First-principles data

When a neutral Zn_Br center in RbZn2BO3Br2 (R32) (36-atom cell, chemical potentials of the pure elements) is calculated with r2SCAN, the E_form is 4.7 eV. We ran r2SCAN on a neutral In-on-Ti antisite (site 4 of 4) in Ti6InBi (Amm2) (32-atom cell, from the pure elements) and found that its E_form is 0.3 eV. When a neutral V_Zn center (site 2 of 4) in Zn7Ga3 (P-1) (Zn-rich case, periodic cell with 30 atoms) is calculated with LDA (remark: doubtful: it includes the strain energy of another functional's geometry), the E_form is 0.3 eV. We ran PBEsol on a neutral V_O center (next to 4 Mg and 2 Zn) in ordered Mg0.75Zn0.25O (C2/c) (32-atom cell, chemical potentials of the pure elements) and found that its E_form is 5.5 eV. When a neutral V_Mg center in Mg2Ni3B (R-3m) (24-atom cell, chemical potentials of the pure elements) is calculated with PBEsol, the E_form is 1.7 eV. When a neutral Sb vacancy in GaGe2Sb (I-42d) (32-atom cell, from the pure elements) is calculated with WC (remark: doubtful: it includes the strain energy of another functional's geometry), the E_form is 2.8 eV. When a neutral Ga_Ta center in TaPd9Ga2 (P4/mmm) (48-atom cell, chemical potentials of the pure elements) is calculated with r2SCAN+SOC (remark: doubtful: it includes the strain energy of another functional's geometry), the E_form is 0.4 eV. When a neutral V_Pt center (next to 4 Ir and 8 Pt) in Ir4Pt5 (I4/mmm) (Ir-rich case, periodic cell with 27 atoms) is calculated with r2SCAN+D3(BJ), the E_form is 1.2 eV. When a neutral V_Ge center (site 1 of 2) in SrLaIr4Ge4 (P4/mmm) (30-atom cell, chemical potentials of the pure elements) is calculated with r2SCAN+SOC (remark: doubtful: it includes the strain energy of another functional's geometry), the E_form is 2.6 eV. When a neutral Ca vacancy in Ca2YAu3 (Cmmm) (24-atom cell, from the pure elements) is calculated with r2SCAN+SOC (remark: doubtful: it includes the strain energy of another functional's geometry), the E_form is 1.6 eV. We ran r2SCAN on a neutral V_Al center (site 3 of 5) in ordered Ga0.375Al0.625As (Pm) (32-atom cell, chemical potentials of the pure elements) and found that its E_form is 4.4 eV. When a neutral V_Sb center (next to 2 Ba, 3 Ga and 1 Sn) in BaGaSnSb3 (P21/m) (24-atom cell, chemical potentials of the pure elements) is calculated with r2SCAN+SOC (remark: doubtful: it includes the strain energy of another functional's geometry), the E_form is 1.7 eV. We ran HSE06 on a neutral V_In center (site 3 of 3) in In3GaAl4As8 (Cm) (32-atom cell, chemical potentials of the pure elements) (remark: doubtful: it includes the strain energy of another functional's geometry) and found that its E_form is 4.0 eV. We ran r2SCAN on a neutral Cu_Co center in CoNi3Cu4 (Cmm2) (32-atom cell, chemical potentials of the pure elements) and found that its E_form is -0.3 eV. We ran r2SCAN+D3(BJ) on a neutral S-on-Te antisite (site 1 of 2) in TeS (P212121) (32-atom cell, S-rich) and found that its E_form is 0.0 eV. We ran SevenNet-0 (machine-learned potential) on a neutral V_Pd center in CaPd2In7 (I4/mmm) (30-atom cell, chemical potentials of the pure elements) and found that its E_form is 1.4 eV.